Simulation summary

When Ba2Ta6O15(TeO3)2 (C2/m) is calculated with r²SCAN, the per-atom electron population of the occupied Ba(5p) states is 5.9, the barium 5p band centre (filled states only, valence band top at zero) is -10.47 eV, the per-atom electron population of the occupied Ta(5d) states is 2.3, the tantalum 5d band centre (filled states only, valence band top at zero) is -3.70 eV, the per-atom electron population of the occupied Te(5s) states is 1.3 and the tellurium 5s band centre (filled states only, valence band top at zero) is -7.82 eV.
We ran r²SCAN on Am2AlH7 (C2/c, no. 15) and found that its per-atom electron population of the occupied H(1s) states is 1.1 and its hydrogen 1s band centre (filled states only, valence band top at zero) is -5.26 eV.
We ran r2SCAN+rVV10 on SbBO3 (P-1, no. 2) and found that its per-atom electron population of the occupied O(2p) states is 5.0 and its oxygen 2p band centre (filled states only, valence band top at zero) is -4.12 eV.
We ran r2SCAN+rVV10 on C6H6N4O (P21/c) and found that its per-atom electron population of the occupied N(2p) states is 3.7 and its nitrogen 2p band centre (filled states only, valence band top at zero) is -5.32 eV.
We ran r²SCAN on CaLa2Cu2O7 (I4/mmm, no. 139) and found that its per-atom electron population of the occupied La(5d) states is 1.2, its lanthanum 5d band centre (filled states only, valence band top at zero) is -3.16 eV, its per-atom electron population of the occupied La(4f) states is 0.2, its lanthanum 4f band centre (filled states only, valence band top at zero) is -2.32 eV, its per-atom electron population of the occupied Cu(3d) states is 8.9 and its copper 3d band centre (filled states only, valence band top at zero) is -3.78 eV.
When AgAu2Zn2 (P4/mbm, no. 127) is calculated with r²SCAN, the per-atom electron population of the occupied Ag(4d) states is 9.9, the DOS-weighted average of E − E_F over occupied Ag 4d states is -4.63 eV, the per-atom electron population of the occupied Au(5d) states is 9.8, the DOS-weighted average of E − E_F over occupied Au 5d states is -5.10 eV, the per-atom electron population of the occupied Zn(3d) states is 10 and the DOS-weighted average of E − E_F over occupied Zn 3d states is -7.73 eV.
We ran r²SCAN on Y5Co2Ge (I4/mcm, no. 140) and found that its per-atom electron population of the occupied Ge(4p) states is 3.3 and its DOS-weighted average of E − E_F over occupied Ge 4p states is -2.17 eV.
When SrPtGeSi (Cmcm, no. 63) is calculated with r²SCAN, the per-atom electron population of the occupied Si(3p) states is 2.9 and the DOS-weighted average of E − E_F over occupied Si 3p states is -3.76 eV.